First-principles data

crystal	space group	functional	remark	ΔEf [eV atom⁻¹]
Cd₄SSe₂Te	I4̄2m	N12	-	-0.49
yttrium cobalt oxide (Y₆CoO₁₂)	R3̄	HSE06	-	-2.94
IrCd₂ intermetallic	Fm3̄m	SCAN	-	0.35
HfTeHBr	R3m	MACE-MPA-0+D3(BJ) (machine-learned potential)	-	-1.06
Pt2B	P4/mmm	PBEsol	-	-0.11
scandium titanium nitride (Sc₂TiN)	Immm	AM05	doubtful: it includes the strain energy of another functional's geometry	-0.97
Pd3HfSe5	R3	optB86b-vdW	doubtful: it includes the strain energy of another functional's geometry	-0.40
magnesium cadmium zinc sulfide (MgCdZn₂S₄)	P4̄2m	mBEEF	-	-1.03